DFT results

| Crystal | Space group | System | Theory | Remark | Result |
|---|---|---|---|---|---|
| α-quartz SiO2 | P3221 | interstitial K, net spin 1 μB at charge 0 and 0 μB at charge -1, in a metastable form at charge -1 | HSE06 + one-dimensional multiphonon theory | one charge is never the lowest (negative U); near or past the s-wave limit, so it only shows fast capture; such values missed their lab check badly, and real capture can be far faster | electron capture cross-section σ$_n$ at 300 K via direct multiphonon emission, defect charge q = 0 before capture 5.6e-15 cm²; electron capture cross-section σ$_n$ at 150 K via direct multiphonon emission, defect charge q = 0 before capture 3e-15 cm²; electron capture cross-section σ$_n$ at 450 K via direct multiphonon emission, defect charge q = 0 before capture 8.8e-15 cm²; direct multiphonon rate coefficient for electron capture at T = 300 K into the defect with initial charge q = 0 9.4e-08 cm³/s; thermal activation energy of σ$_n$ near 300 K, electron capture at q = 0 0.03 eV |
| pristine Cu(111) | - | inhibitor layer of benzoic acid (bound by PhCOOH → C7H5O2* + ½ H2), 1.48 nm² cell | optB88-vdW//r2SCAN+rVV10 | r2SCAN+rVV10 missed its lab check on layers' densities and losses | maximum coverage before sites run out or added molecules gain over 0.6 eV less than the first 5.4 molecules per nm² |
| hexagonal lanthana | P-3m1 | vacancy on the O sublattice, on the O site with 4 La neighbours at a mean 2.39 Å, net spin 1 μB at charge -1 and 2 μB at charge -2, in a metastable form at charge -1 | DFT-HSE06 | one charge is never the lowest (negative U); the spin is unsure | E(-2/-1) - E$_{VBM}$ 4.80 eV; E$_{CBM}$ - E(-2/-1) 0.44 eV |
| reaction In(NH$_2$)$_2$(g) → In(NH$_2$)(g) + NH$_2$(g) | - | - | PBE0-D3(BJ)//ωB97X-D3(BJ) | not checked against measurements | dissociation energy at 0 K 1.21 eV |
| gas-phase dissociative ionization e⁻ + Hf(OMe)4(NCMe) → Hf(OMe)3(NCMe) + OCH3⁺ (rearranged) + 2 e⁻ | - | NCMe: acetonitrile | ωB97M-V//ωB97X-D3(BJ) | not checked against measurements | 0 K thermochemical limit for the reaction 11.48 eV |
| aqueous conversion of [ReOF5(H2O)] (pentagonal bipyramidal, singlet) to [ReOF5] (octahedral, singlet) | - | balanced by liquid water | r2SCAN-D4/SMD//B3LYP-D4 with no outer waters | not checked against measurements | standard-state Gibbs free energy change (25 °C) -5.4 kJ mol⁻¹ |
| amorphous gallium-zinc oxide (1:5 Ga:Zn) | - | Ga atom (bonded to 4 O at 1.81 to 1.86 Å), defect-free, quenched sample 2 | DFT-r2SCAN | such values missed their lab check; a learned potential made the glass | ⁷¹Ga quadrupolar coupling constant C_Q -12.2 MHz; asymmetry parameter of the nuclear quadrupole interaction 0.35 |
| amorphous Al$_2$O$_3$ film on amorphous InGaZn$_4$O$_7$ | - | O atom (bonded to 3 Al at 1.73 to 2.01 Å; 1.4 Å from the defect's centre; 2.3 Å into the amorphous Al2O3 from the interface) at an O vacancy with added 2 H (charge +2; 1.4 Å into the amorphous Al2O3 from the interface) in a stack | PBEsol ΔSCF on HSE06 geometries | atoms' shifts narrowly missed their lab check; one small model of the interface; includes a wider rearrangement of the stack; includes this model's interface dipole | core-level shift (CLS) of O 1s from its mean binding energy inside the pristine (defect-free) amorphous InGaZn$_4$O$_7$ 1.04 eV; initial-state component of the O 1s binding-energy shift, referenced to the average peak position inside the pristine a-InGaZn$_4$O$_7$ -0.22 eV; core-hole relaxation contribution to the O 1s chemical shift vs. the defect-free a-InGaZn$_4$O$_7$ interior average 1.26 eV |
| Cl-covered InP(110) at a coverage of 4.1 Cl atoms/nm², starting from the clean surface | - | reaction 1/2 Cl2(g) → Cl(surface), 1.47 nm² cell | r2SCAN+rVV10 | this method missed its lab check on metals; a rebuilt layer, which a real surface needn't reach | coverage-averaged reaction energy, 0 → this coverage -2.03 eV; average ΔE of reaction over the coverage range from 2.7 per nm² to the present coverage -2.35 eV |
| gaseous Ir(CO) | - | name: carbonyliridium | r2SCAN-D4//ωB97X-D3(BJ) | not checked against measurements | ionisation energy (vertical) 8.72 eV; adiabatic ionisation potential (AIP) 8.73 eV |
| gas-phase dissociative electron attachment e⁻ + TiH(NHMe)3 → Ti(NHMe)3⁻ + H | - | - | PBE0-D3(BJ)//ωB97X-D3(BJ) | not checked against measurements; a ground state's spin is unsure | 0 K thermochemical limit for the reaction 2.70 eV |
| two-atom system of uncharged O and Na in free space | - | lowest electronic state found, spin-unrestricted | scalar-relativistic r2SCAN | - | ⟨S^2⟩ at 0.3 Å separation 0.80; ⟨S^2⟩ at 0.35 Å separation 0.81; ⟨S^2⟩ at 0.4 Å separation 1.40; ⟨S^2⟩ at 0.45 Å separation 0.78; ⟨S^2⟩ at 0.5 Å separation 0.75; ⟨S^2⟩ at 0.6 Å separation 0.75 |